Computed values

## Fm-3m Pt(111)/P3_121 AlAsO4(0001)
r2SCAN+rVV10 with HSE06 band edges results
remark: this method failed a lab check: a barrier's change between two metals on one substrate
Φ_Bn: 1.92 eV
Φ_Bp: 4.31 eV

## amorphous Ta1O2.14N0.24 on GaN
r²SCAN results
remark: a learned potential made the glass
insulator mass density ρ: 7.27 g/cm3
high-frequency dielectric constant of the insulator: 4.33

## P-4m2 InGaAs2(100) [zincblende (110)] covered by Fm-3m Cu(110)
r2SCAN+rVV10 results
shortest interatomic distance across the interface: 2.31 angstrom
interfacial dipole shift: 0.0331 eV

## orthorhombic Pd2V in Immm
r²SCAN results
maximum on-site magnetic moment: 1.57 Bohr magnetons
magnetization: 0.00 T
absolute DOS spin polarization at E_F: 0.00 %
energy by which FM order is favored over the best competing order: -121 meV per magnetic atom

## P-3m1 SrMg2As2(0001) covered by Pm-3m ScPd3(111), coincidence cell 2
r2SCAN+rVV10 results
remark: this method failed a lab check: work of separation
work of interfacial separation: 1.70 J/m^2

## Fm-3m Au(111) on P63mc PbI2(0001)
r2SCAN+rVV10 results
shortest interatomic distance across the interface: 3.13 angstrom
interfacial dipole shift: 0.849 eV

## Fm-3m TiC(100) covered by Pmmn Cu3Al(001)
r2SCAN+rVV10 results
work of interfacial separation: 2.21 J/m^2
shortest interatomic distance across the interface: 1.95 angstrom
work function difference (film minus the substrate): 0.253 eV

## orthorhombic C4Nb3Ti in Cmmm
r²SCAN results
bulk modulus K: 300 GPa

## P4_2/mnm RuIn3(001) covered by Fm-3m TiN(100)
r2SCAN+rVV10 results
shortest interatomic distance across the interface: 2.24 angstrom
interfacial dipole shift: -1.12 eV

## NbFeSb in F-43m, (110) surface, no spin
r²SCAN results
workfunction: 4.12 eV

## Pm-3m BaZrO3(100) covered by Fm-3m NbN(100)
r2SCAN+rVV10 results
shortest interatomic distance across the interface: 2.15 angstrom
interfacial dipole shift: 1.68 eV

## Pm-3m BaZrO3(100) covered by P4/nmm SnO(001)
r2SCAN+rVV10 results
work of interfacial separation: 0.388 J/m^2
shortest interatomic distance across the interface: 3.38 angstrom
interfacial dipole shift: 0.0272 eV

## P-3m1 CaO2H2(0001)/R-3m Sb2Te3(0001) interface
r2SCAN+rVV10 with HSE06 band edges results
valence band offset of the film with respect to the substrate: -1.29 eV
conduction band offset of the film with respect to the substrate: 4.64 eV

## monoclinic Co2In5Zr4 in P2/m
r²SCAN results
bulk modulus K: 100 GPa

## WSSe monolayer (S side down) supported on PdTe2
r2SCAN+rVV10 results
work per unit area to rigidly separate the interface: 0.283 J/m^2
sheet-to-surface distance: 3.44 angstrom
work function Φ of the contact: 4.80 eV
ΔE_vac on adding the sheet: -0.683 eV

## Hf3Ge2 on Si(001)
r2SCAN with HSE06 band edges results
Φ_Bn: 0.234 eV
Φ_Bp: 0.885 eV

## Fm-3m Cu(110) covered by Im-3m Nb(110), coincidence cell 4
r2SCAN+rVV10 results
work of interfacial separation: 3.52 J/m^2
shortest interatomic distance across the interface: 2.49 angstrom
work function difference (film minus the substrate): 0.104 eV

## Cmc2_1 Si2N2O(010) covered by P6_3/mmc Co(10-11)
r2SCAN+rVV10 results
remark: this method failed a lab check: work of separation
work of interfacial separation: 2.46 J/m^2

## a-Be0.8Zr0.2O1.2–GaN interface
r2SCAN with hybrid band edges results
remark: a learned potential made the glass
valence band offset (barrier for holes): 1.52 eV

## vertical GeS/HfS2 heterostructure of monolayers
r2SCAN+rVV10 with HSE06 band edges results
remark: this method failed a lab check: barrier for holes
valence band offset of the bottom layer with respect to the top layer: -1.23 eV

## a-Y0.6Al0.4O1.5–4H-SiC interface
r2SCAN with hybrid band edges results
remark: a learned potential made the glass
valence band offset (barrier for holes): 2.31 eV

## Ni/InAlP2(110) metal-semiconductor junction
r2SCAN with HSE06 band edges results
remark: this method failed a lab check: a barrier's change between two contacts on one III–V crystal; this method failed a lab check: a barrier's change between two nitrides or other such compounds on Si or Ge
Φ_Bn: 1.04 eV
Φ_Bp: 1.19 eV

## I4/mmm RbAgO(110) covered by R-3m MgB9N(10-11)
r2SCAN+rVV10 results
work of interfacial separation: 1.56 J/m^2
shortest interatomic distance across the interface: 1.47 angstrom
interfacial dipole shift: 3.97 eV

## F-43m GaSb(111)A/R3m MoS2(0001) interface
r2SCAN+rVV10 with HSE06 band edges results
valence band offset of the film with respect to the substrate: 0.542 eV
conduction band offset of the film with respect to the substrate: -0.254 eV